Calculated properties

Calculations on Ga3PdSc2 [P3m1, #156] with PET-MAD-S 1.6 (machine-learned potential) (remark: without LO-TO splitting) yield a highest zone-center phonon of 242 cm-1.